BeCdGe2P4 (I-4) was studied in r2SCAN+SOC, where its valence spin splitting equals 0.00 meV and its conduction spin splitting equals 0.00 meV.
Within r2SCAN+SOC, LaNbO4 (Cmc21) is found to have a valence spin splitting of 17 meV and a conduction spin splitting of 2 meV.
Within r2SCAN+SOC, triclinic C<sub>26</sub>H<sub>46</sub>O<sub>4</sub> (P-1) is found to have a valence spin splitting of 0.00 meV, a valence spin splitting coefficient α of 0.00 eV Å, a conduction spin splitting of 0.00 meV and a conduction spin splitting coefficient α of 0.00 eV Å.
Within r2SCAN+SOC, monoclinic LiTlHPO<sub>3</sub> (C2) is found to have a valence spin splitting of 3 meV and a conduction spin splitting of 270 meV.
rhombohedral Sr<sub>2</sub>AgO<sub>2</sub>F (R-3m) was studied in r2SCAN+SOC, where its valence spin splitting equals 0.00 meV, its valence spin splitting coefficient α equals 0.00 eV Å, its conduction spin splitting equals 0.00 meV and its conduction spin splitting coefficient α equals 0.00 eV Å.
Within r2SCAN+SOC, orthorhombic Cs<sub>6</sub>Te<sub>2</sub>Se (Immm) is found to have a valence spin splitting of 0.00 meV, a valence spin splitting coefficient α of 0.00 eV Å, a conduction spin splitting of 0.00 meV and a conduction spin splitting coefficient α of 0.00 eV Å.
Within r2SCAN+SOC, triclinic ordered CaZr<sub>0.5</sub>Ti<sub>0.5</sub>GeO<sub>5</sub> (P-1) is found to have a valence spin splitting of 0.00 meV, a valence spin splitting coefficient α of 0.00 eV Å, a conduction spin splitting of 0.00 meV and a conduction spin splitting coefficient α of 0.00 eV Å.
rhombohedral Rh<sub>2</sub>(SO<sub>4</sub>)<sub>3</sub> (R-3) was studied in r2SCAN+SOC, where its valence spin splitting equals 0.00 meV, its valence spin splitting coefficient α equals 0.00 eV Å, its conduction spin splitting equals 0.00 meV and its conduction spin splitting coefficient α equals 0.00 eV Å.
rhombohedral Na<sub>2</sub>CaGeCl<sub>6</sub> (R3) was studied in r2SCAN+SOC, where its valence spin splitting equals 0.00 meV, its conduction spin splitting equals 61 meV and its conduction spin splitting coefficient α equals 0.25 eV Å.
Within r2SCAN+SOC, tetragonal NH<sub>4</sub>BC<sub>4</sub>N<sub>4</sub> (I4<sub>1</sub>/a) is found to have a valence spin splitting of 0.00 meV, a valence spin splitting coefficient α of 0.00 eV Å, a conduction spin splitting of 0.00 meV and a conduction spin splitting coefficient α of 0.00 eV Å.
triclinic C<sub>25</sub>H<sub>28</sub>N<sub>2</sub>O<sub>12</sub>S<sub>2</sub> (P1) was studied in r2SCAN+SOC, where its valence spin splitting equals 0.00 meV and its conduction spin splitting equals 0.00 meV.
monoclinic C<sub>10</sub>H<sub>8</sub>N<sub>2</sub>O<sub>8</sub> (P2<sub>1</sub>/c) was studied in r2SCAN+SOC, where its valence spin splitting equals 0.00 meV, its valence spin splitting coefficient α equals 0.00 eV Å, its conduction spin splitting equals 0.00 meV and its conduction spin splitting coefficient α equals 0.00 eV Å.
trigonal Rb<sub>3</sub>BaMg<sub>2</sub>H<sub>9</sub> (P-3m1) was studied in r2SCAN+SOC, where its valence spin splitting equals 0.00 meV, its valence spin splitting coefficient α equals 0.00 eV Å, its conduction spin splitting equals 0.00 meV and its conduction spin splitting coefficient α equals 0.00 eV Å.
monoclinic CsCaTaS<sub>4</sub> (P2<sub>1</sub>/m) was studied in r2SCAN+SOC, where its valence spin splitting equals 0.00 meV, its valence spin splitting coefficient α equals 0.00 eV Å, its conduction spin splitting equals 0.00 meV and its conduction spin splitting coefficient α equals 0.00 eV Å.
tetragonal CsCuF<sub>4</sub> (I4/mcm) was studied in r2SCAN+SOC, where its valence spin splitting equals 0.00 meV, its valence spin splitting coefficient α equals 0.00 eV Å, its conduction spin splitting equals 0.00 meV and its conduction spin splitting coefficient α equals 0.00 eV Å.
Within r2SCAN+SOC, triclinic C<sub>19</sub>H<sub>15</sub>N<sub>3</sub> (P-1) is found to have a valence spin splitting of 0.00 meV, a valence spin splitting coefficient α of 0.00 eV Å, a conduction spin splitting of 0.00 meV and a conduction spin splitting coefficient α of 0.00 eV Å.
Within r2SCAN+SOC, trigonal BaAl<sub>2</sub>Si<sub>2</sub>O<sub>8</sub> (P-3m1) is found to have a valence spin splitting of 0.00 meV, a valence spin splitting coefficient α of 0.00 eV Å, a conduction spin splitting of 0.00 meV and a conduction spin splitting coefficient α of 0.00 eV Å.
monoclinic Ba<sub>2</sub>SiSe<sub>5</sub> (Cm) was studied in r2SCAN+SOC, where its valence spin splitting equals 62 meV and its conduction spin splitting equals 22 meV.
Within r2SCAN+SOC, triclinic C<sub>13</sub>H<sub>10</sub>ClN<sub>3</sub>O<sub>3</sub> (P-1) is found to have a valence spin splitting of 0.00 meV, a valence spin splitting coefficient α of 0.00 eV Å, a conduction spin splitting of 0.00 meV and a conduction spin splitting coefficient α of 0.00 eV Å.
Within r2SCAN+SOC, LaTa3O9 (Pnma) is found to have a valence spin splitting of 0.00 meV, a valence spin splitting coefficient α of 0.00 eV Å, a conduction spin splitting of 0.00 meV and a conduction spin splitting coefficient α of 0.00 eV Å.
Within r2SCAN+SOC, NaCa3SbO6 (R-3c) is found to have a valence spin splitting of 0.00 meV, a valence spin splitting coefficient α of 0.00 eV Å, a conduction spin splitting of 0.00 meV and a conduction spin splitting coefficient α of 0.00 eV Å.
monoclinic K<sub>5</sub>Mo<sub>4</sub>O<sub>14</sub>F (C2/c) was studied in r2SCAN+SOC, where its valence spin splitting equals 0.00 meV, its valence spin splitting coefficient α equals 0.00 eV Å, its conduction spin splitting equals 0.00 meV and its conduction spin splitting coefficient α equals 0.00 eV Å.
Within r2SCAN+SOC, orthorhombic GaSeBr (Pmn2<sub>1</sub>) is found to have a valence spin splitting of 11 meV, a valence spin splitting coefficient α of 0.33 eV Å, a conduction spin splitting of 0.00 meV and a conduction spin splitting coefficient α of 0.17 eV Å.
SrUO4 (R-3m) was studied in r2SCAN+SOC, where its valence spin splitting equals 0.00 meV, its valence spin splitting coefficient α equals 0.00 eV Å, its conduction spin splitting equals 0.00 meV and its conduction spin splitting coefficient α equals 0.00 eV Å.